amorphous-phase InGaZnO4, reaction Zn-O + NH3 → Zn-NH2 + H-O of one molecule with one Zn-O bond, single representative site, bond length 1.97 Å, nearest neighbors 5 O for the attacked Zn and 1 Zn and 3 In for the leaving O, whose other bonds lie at 92°, 115° and 139° to the breaking bond by r2SCAN+rVV10 (remark: a learned potential made the glass; other bonds change too; the attacked bond doesn't fully break) -> ZPE(TS) − ZPE(free gas) − ZPE(empty glass) 0.10 eV, ZPE correction to the reaction energy (from the gas-phase molecule and pristine glass) 0.11 eV
amorphous-phase Al3O3N, reaction Al-O + NH3 → Al-NH2 + H-O of one molecule with one Al-O bond, one 1.98 Å bond picked for low TS energy and forming Al–O–Al angles of 89° and 138°, with 4 O and 1 N on the attacked Al and 3 Al on the leaving O by r2SCAN+rVV10 (remark: a learned potential made the glass; other bonds change too; rough, as the saddle's unstable mode wasn't resolved; the attacked bond doesn't fully break; a higher saddle may lie on the way) -> ZPE(TS) − ZPE(free gas) − ZPE(empty glass) 0.07 eV